DFT results

With r²SCAN+rVV10, we obtain for butanethiol adsorbed on Cl-covered α-cristobalite SiO2(101) (Cl coverage 4.9 nm⁻²) (1.63 nm² surface unit cell) an adsorption-induced dipole moment per cell, positive if its positive end points away from the surface of 0.06 e Å, a ΔE_ZPE of adsorption of 0.03 eV and a molar entropy of adsorption (harmonic) at 250 °C and 1 bar of -165 J/(mol K).